Simulation summary

4H-silicon carbide, Rh replacing C (Rh_C), 1×10²⁰ cm⁻³ defects of charge +1 on quasi-cubic C sites of the 4H lattice, mean over crystal directions, ignoring scattering by free carriers by r2SCAN + T-matrix and Boltzmann transport (remark: this method missed its lab check on dopants that give free carriers; the defect's scattering is probably a little low) → lattice thermal conductivity κ_L at 200 K 185 W/(m·K), lattice thermal conductivity κ_L at 400 K 104 W/(m·K), lattice thermal conductivity κ_L at 600 K 76.8 W/(m·K)